DFT results

Q: What does r2SCAN-L give for Al2Ga2Yb (I4/mmm)?
A: The enthalpy of formation is -0.4 eV/atom.

Q: What does mBEEF give for Ga2Mg4N (I4_1/amd) (remark: doubtful: it includes the strain energy of another functional's geometry)?
A: The enthalpy of formation is -0.4 eV/atom.

Task: estimate the DFT (r2SCAN) result for Ag5SbSe4 (C2/m).
Answer: enthalpy of formation -0.1 eV/atom

Q: What does PET-OMat-S (machine-learned potential) give for Al6WTi (C2/m)?
A: The enthalpy of formation is -0.3 eV/atom.

Task: estimate the DFT (PBEsol) result for FeTi3S6 (R-3).
Answer: enthalpy of formation -1.3 eV/atom

Task: estimate the BEEF-vdW result for Al4Co5Ge (P4/mmm) (ferromagnetically ordered) (remark: doubtful: it includes the strain energy of another functional's geometry).
Answer: enthalpy of formation -0.5 eV/atom

Q: What does hybrid DFT (HSE06) give for Nb2Na2Se3S (P3m1)?
A: The enthalpy of formation is -1.2 eV/atom.

Q: What does rev-vdW-DF2 give for PtHfS4 (P-3m1)?
A: The enthalpy of formation is -1.1 eV/atom.

Task: estimate the DFT (LDA) result for GaAlSc6O (P4/nmm) (remark: doubtful: it includes the strain energy of another functional's geometry).
Answer: enthalpy of formation -1.1 eV/atom

Task: estimate the DFT (PBEsol) result for Cd2GeS4 (I-42m).
Answer: enthalpy of formation -0.5 eV/atom

Task: estimate the BEEF-vdW result for CuPd2Hf (I4/mmm).
Answer: enthalpy of formation -0.6 eV/atom

Task: estimate the hybrid DFT (HSE06) result for Ag2TlRbTe2 (P-3m1) (P-3m1 site ordering, fraction of unlike pairs = 62%).
Answer: enthalpy of formation -0.5 eV/atom

Task: estimate the PET-OMAD-S (machine-learned potential) result for GaIn2Mg3Ba3 (P-62m).
Answer: enthalpy of formation -0.3 eV/atom

Q: What does DFT (LDA) give for CuAuPb2S2F2 (P-4m2) (remark: doubtful: it includes the strain energy of another functional's geometry)?
A: The enthalpy of formation is -1.0 eV/atom.

Q: What does DFT (r2SCAN) give for AlLuZnSe4 (I-4)?
A: The enthalpy of formation is -1.2 eV/atom.

Task: estimate the hybrid DFT (HSE06) result for UCs2Se4 (I4/mmm).
Answer: enthalpy of formation -1.3 eV/atom

Task: estimate the SevenNet-l3i5+D3(BJ) (machine-learned potential) result for Y2SSe2 (R3m).
Answer: enthalpy of formation -1.9 eV/atom

Task: estimate the DFT (PBEsol) result for FeCaCl5 (C2/c) (remark: not the ground state).
Answer: enthalpy of formation -1.4 eV/atom

Task: estimate the BEEF-vdW result for PdPtBa4 (C2/m).
Answer: enthalpy of formation -0.6 eV/atom

Q: What does hybrid DFT (HSE06) give for NbTa2B4 (Immm) (remark: doubtful: it includes the strain energy of another functional's geometry)?
A: The enthalpy of formation is -0.9 eV/atom.

Task: estimate the DFT (PBEsol) result for AlIn3N2As2 (Pmm2).
Answer: enthalpy of formation -0.1 eV/atom

Task: estimate the DFT (r2SCAN) result for SnCaF6 (Fm-3m).
Answer: enthalpy of formation -3.3 eV/atom

Task: estimate the DFT (PBEsol) result for Si13C (I-4m2).
Answer: enthalpy of formation 0.1 eV/atom

Q: What does DFT (PBEsol) give for Al5NiAgRh (P3m1)?
A: The enthalpy of formation is -0.4 eV/atom.

Task: estimate the r2SCAN+D3(BJ) result for GaAuF5 (P4/n).
Answer: enthalpy of formation -1.9 eV/atom

Task: estimate the BLYP result for AlYSc2N4 (Cmm2) (remark: doubtful: it includes the strain energy of another functional's geometry).
Answer: enthalpy of formation -1.8 eV/atom

Q: What does DFT (PBEsol) give for Ir2Nb5Zr (P-4m2)?
A: The enthalpy of formation is -0.4 eV/atom.

Q: What does rVV10 give for GaBNAs (Cmm2)?
A: The enthalpy of formation is 0.0 eV/atom.

Task: estimate the hybrid DFT (HSE06) result for SrAg4Sb4 (I4/m).
Answer: enthalpy of formation -0.1 eV/atom

Q: What does PET-MAD-S 1.6 (machine-learned potential) give for Zn3IrZr4 (Pmmm) (remark: doubtful: it relaxed to a cell whose proportions differ from the given one's by over 8%)?
A: The enthalpy of formation is -0.4 eV/atom.

Q: What does hybrid DFT (HSE06) give for RuGaF6 (R-3)?
A: The enthalpy of formation is -2.3 eV/atom.

Task: estimate the DFT (PBEsol) result for FeSc2Mg (P4/mmm).
Answer: enthalpy of formation -0.2 eV/atom